reaction Ru(dmbd)* → Ru(CH3C(CH)C(CH2)CH3)* + H* on Ru/Si-terminated CsCl-type RuSi(110) precovered with 14.4 Si per nm², 0.97 nm² cell, dmbd: 2,3-dimethylbutadiene
functional: harmonic transition-state theory on rev-vdW-DF2
remark: this method missed its lab check on clean surfaces' barriers; the barrier may be too high, as the path starts above the reactants' lowest state; the surface itself rearranges; the layer rearranges into a higher form than its reference, and a lower one may exist; the barrier may be too low, as DFT didn't follow the whole path
decadic logarithm of the forward rate coefficient in s⁻¹ at 200 °C: -6.7
decadic logarithm of the forward rate coefficient in s⁻¹ at 300 °C: -3.3
decadic logarithm of the forward rate coefficient in s⁻¹ at 400 °C: -1.0

C-type Y2O3, Bi substitutional on Y (Bi(Y)), charge -3, spin 1/2, on the Y site with 6 O at a mean 2.28 Å, about C1 symmetry, nucleus: Y with 6 O at 2.13 to 2.48 Å, 3.28 Å from the atom with the most spin
functional: HSE
remark: this charge is never the stable one; the isotropic part lacks core polarization
⁸⁹Y isotropic hyperfine coupling constant: -14.8 MHz
axial component b of the ⁸⁹Y hyperfine tensor (where A∥ = a + 2b): -2.18 MHz

CO2(a) → CO(a) + O(a) on the Ir(100) facet
functional: optB88-vdW//rev-vdW-DF2
remark: the same calculation in rev-vdW-DF2 missed its lab check
intrinsic activation energy of the surface step, from the adsorbed reactant: 0.05 eV
transition-state energy relative to the gas-phase reactant: -0.20 eV

complex of In(SiCl3)Cl2 with SiCl4 resulting from gas-phase silyl group transfer between InCl3 and Si2Cl6, singlet state
functional: ωB97M-V//ωB97X-D3(BJ)
remark: not checked against measurements
relative enthalpy at 298 K (vs. separated reactants): -57.2 kJ/mol

gas-phase ligand exchange Ru(Me-amd)2(CO)2 + AlCl3 → Ru(Me-amd)Cl(CO)2 + Al(Me-amd)Cl2, Me-amd: N,N'-dimethylacetamidinate
functional: transition-state theory with Eckart tunneling on PBE0-D3(BJ)//ωB97X-D3(BJ)
remark: not checked against measurements; in ωB97M-V at 300 °C it's limited by collisions, so only an upper bound; overstated, as the saddle lies below the reactants; the pair may be trapped as a complex
common logarithm of the high-pressure limiting rate coefficient in cm³ molecule⁻¹ s⁻¹ at 100 °C: -9.6
common logarithm of the high-pressure limiting rate coefficient in cm³ molecule⁻¹ s⁻¹ at 200 °C: -9.6
common logarithm of the high-pressure limiting rate coefficient in cm³ molecule⁻¹ s⁻¹ at 300 °C: -9.6
common logarithm of the high-pressure limiting rate coefficient in cm³ molecule⁻¹ s⁻¹ at 400 °C: -9.5

Mn_i in amorphous Al2O3, EF = E_CBM − Eg/2
functional: r2SCAN+rVV10 on r2SCAN geometries
remark: not checked against measurements; a learned potential made the glass
stable charge state q: 2 e

the gas-phase dissociative ionization e⁻ + Ir(NMe2)2 → Ir(NMe2) + NMe2⁺ (rearranged) + 2 e⁻
functional: B2GP-PLYP-D3(BJ)//ωB97X-D3(BJ)
remark: not checked against measurements
thermochemical threshold Eth(0 K): 9.26 eV

hydroxylated anatase TiO2 (001) facet with 4.7 singly coordinated OH groups per nm², surface O atom (bonded to Ti, and to Si of the adsorbate; accepting an H bond from O; 0.1 Å above the adsorbate-free surface's top heavy atom) beside the adsorbed product of the step O-H* + Si2Cl6 → O-Si(SiCl3)Cl2* + HCl (SiCl3 = trichlorosilyl), coverage 0.78 × 10¹⁴ cm⁻²
functional: r2SCAN+rVV10
remark: the real surface's full reconstruction is left out; the product may have lower forms
oxygen–titanium bond length: 1.87 Å
distance from surface O to the bonded Si atom of the adsorbate: 1.62 Å
H···A contact length of the accepted hydrogen bond (D = O): 1.69 Å

wurtzite-type GaN with magnesium substituted on 25% and germanium on 25% of the cation sites, cell relaxed to zero stress, single Ga24Mg12Ge12N48 SQS, lowest-energy polarization inversion path found with no imposed uniformity, 48 f.u.
functional: HSE06 on r2SCAN+rVV10 geometries
remark: not checked against measurements
activation barrier for ferroelectric switching: 98.4 meV per formula unit

hydroxylated ZnO (wurtzite) (0001), 5.6 bridging OH/nm^2, reaction O-H* + SiH3(NiPr2) → O-SiH3* + HNiPr2 (first ligand exchange), in-plane supercell area 1.08 nm²
functional: HSE06-D3(BJ)//r2SCAN+rVV10
remark: r2SCAN+rVV10 missed its lab check on barriers; a barrierless path may exist; a higher saddle may lie on the way; other bonds change too; the path ends above the lowest product, and the step's own rise may be far lower; the polar slab has an unscreened field
overall energy barrier including desorption (largest rise from any state to a later one): 1.44 eV

amorphous In-Ga-Zn-O (In:Ga:Zn = 4:1:1), O atom (bonded to 4 In; to 3 In without the defect; 3.82 Å from the defect) at interstitial H (charge +1; as a hydroxyl; nearest metals Ga at 2.3 Å, Ga at 2.6 Å, In at 2.7 Å, Zn at 3.2 Å and In at 3.2 Å)
functional: r²SCAN
remark: such values missed their lab check; a learned potential made the glass
nuclear quadrupole coupling constant C_Q of ¹⁷O: 2.81 MHz
electric-field-gradient (EFG) asymmetry η: 0.55

SiH3Cl(ads) → SiH2Cl(ads) + H(ads) on Si-terminated PtSi(011), axes b < a < c, at an Cl precoverage of 6.3 nm⁻², slab cell with a surface area of 1.58 nm²
functional: RPBE//rev-vdW-DF2
remark: the clean surface was searched harder than the layer; it binds differently on the clean surface
ETS(covered) − ETS(clean), both relative to the gas phase: 1.04 eV

the reaction Al(CH3)3* + PtF6* → Al(CH3)3F* + PtF5* on Pt(111)
functional: harmonic transition-state theory on rev-vdW-DF2
remark: this method missed its lab check on barriers; a bond is so stretched that an adsorbate may be little more than its pieces; only an estimate, as no saddle converged
200 °C forward rate constant per site at unit coverages, log10(k/s⁻¹): 13.0
300 °C forward rate constant per site at unit coverages, log10(k/s⁻¹): 13.1
400 °C forward rate constant per site at unit coverages, log10(k/s⁻¹): 13.1
log₁₀(k_−1/s⁻¹), reverse step, per site with θ = 1 for each reacting adsorbate, T = 300 °C: -3.9

diamond-cubic Ge, Bi–P defect pair (Bi(Ge)–P(Ge)), at the measured lattice, charge +1, spin 1/2, about Cs symmetry, nucleus: Ge with 4 Ge at 2.43 to 2.44 Å, 3.76 Å from the atom with the most spin, mean of 2 alike
functional: DD-PBE0 on HSE06 geometries
remark: this charge is never the stable one; rough, as it's sensitive to the k-mesh; the isotropic part lacks core polarization
a_iso(⁷³Ge): -11.5 MHz
uniaxial part (A∥ − A_iso)/2 of the Ge-73 hyperfine tensor: -0.25 MHz

transition state for the gas-phase protolysis reaction Sn(CH3)4 + HCl → Sn(CH3)3Cl + CH4, on the singlet surface
functional: ωB97X-D3(BJ)
bond-breaking Sn···C distance: 2.34 Å
Mayer bond order for the Sn-C bond being cleaved: 0.61
bond-breaking H···Cl distance: 1.64 Å
Mayer bond order for the H-Cl bond being cleaved: 0.45
Sn-Cl distance (forming bond): 3.03 Å
Mayer bond order of the developing tin–chlorine bond: 0.27

α-cristobalite SiO2(101) with 4.9 single silanols per nm², reaction O-SiH3* + glycol → O-SiH2(OCH2CH2OH)* + H2 (co-reactant's ligand exchange; following O-H* + SiH3(NiPr2) → O-SiH3* + HNiPr2; the grafted Si is bonded to one O of the surface), 1.63 nm² cell
functional: HSE06-D3(BJ)//r2SCAN+rVV10 with a ωB97M-V cluster correction
remark: not checked against measurements
reactant adsorption energy (negative if bound): -0.99 eV
E(separated products) − E(separated reactants): -1.46 eV
relative energy of the adsorbed product state before desorption (separated reactants = 0): -1.51 eV
energy required to desorb the gaseous product: 0.05 eV

hexagonal La2O3 (P-3m1), Cu substitutional on La (Cu(La)), spin state with total moment 0 μB for defect charge 0 and 1 μB for defect charge -1
functional: HISS
remark: it has rearranged away from the named sites; such values missed their lab check
vertical emission energy for radiative capture of an electron by the defect in charge state 0: 2.68 eV
vertical photoionization energy for electron emission from charge state -1: 5.46 eV

hydroxylated (010) surface of β-Ga2O3 with OH densities of 5.8 nm⁻² (terminal) and 5.8 nm⁻² (bridging), surface O atom (bonded to Ga, and to W of the adsorbate; 0.3 Å below the adsorbate-free surface's top heavy atom) beside the adsorbed product of the step O-H* + WF6 → O-WF5* + HF, coverage 0.73 × 10¹⁴ cm⁻²
functional: r2SCAN+rVV10
remark: the product may have lower forms
oxygen–gallium bond length: 1.98 Å
distance from surface O to the bonded W atom of the adsorbate: 1.78 Å

4H-SiC, vanadium substitutional on Si next to a C vacancy, hexagonal (h) C site and quasicubic (k) Si site, spin moment 1 μB (q = +2) and 2 μB (q = +1), metastable at q = +1
functional: HISS
remark: such values missed their lab check
full width at half maximum of the emission band at 0 K for electron capture at charge +2: 0.41 eV

monoclinic HfO2 (P21/c), Nb–Sr defect pair (Nb(Hf)–Sr(Hf)), charge 0, spin 1/2, about C1 symmetry, nucleus: Hf with 7 O at 2.03 to 2.28 Å, 3.89 Å from the atom with the most spin
functional: r2SCAN on HSE06 geometries
remark: this charge is never the stable one; the isotropic part lacks core polarization
isotropic component of the ¹⁷⁷Hf hyperfine tensor: 3.86 MHz
axial part (A∥ − A_iso)/2 of the ¹⁷⁷Hf hyperfine tensor: 3.15 MHz

monoclinic ZrO2, Sc substitutional on Zr (Sc(Zr)), spin-polarized, total moment 2 μB at charge state +1 and 1 μB at charge state 0, not the lowest-energy structure but a metastable one at charge state 0
functional: HISS
remark: the same atoms are lower as another defect; the host also self-traps holes; from an extrapolated curve; such barriers missed their lab check, and real ones can be far lower
classical h⁺ capture barrier (CCD curve crossing, q_initial = 0): 0.04 eV
ΔEb for h⁺ capture (Marcus), initial charge state 0: 0.04 eV

Ru(Me-amd) adsorbed on Ru(10-15) precovered with 13.3 O per nm², 1.35 nm² cell, Me-amd: N,N'-dimethylacetamidinate
functional: rev-vdW-DF2
remark: the layer rearranges into a higher form than its reference, and a lower one may exist; the search may have missed a lower arrangement of the layer
sum of net atomic Bader charges over the adsorbate: 0.99 e
change in surface work function after adsorption: -1.60 eV
highest harmonic vibrational frequency of the adsorbate: 3058 cm^-1

surface-hydroxylated α-Al2O3(0001) with bridge-bonded OH at an areal density of 15.3 nm⁻², band of the antisymmetric Al-O stretch of OH bonded to two Al (one mode per cell) at the reacting site after the step Ru(chd)(CO)3 → Ru(chd)(CO)2* + CO (chd = 1,3-cyclohexadiene), 1.4 nm² per periodic cell
functional: r2SCAN+rVV10
remark: the product may have lower forms; less sure, as it couples to atoms that were held
participation of the named motion in the band: 48 %

V- and N-doped o-ZrO2 (Pca2₁), V on 6.25% of cation sites and N on 3.12% of anion sites, σ = 0, Zr30V2O62N2 SQS (one configuration), homogeneous P reversal through P4_2/nmc
functional: r2SCAN+rVV10
remark: not checked against measurements
activation barrier for ferroelectric switching: 48.3 meV per formula unit
energy difference between the reversed and initial states at fixed dopant positions: 12.4 meV per formula unit
spontaneous polarization Ps (half the switched charge along c): 48.7 μC/cm2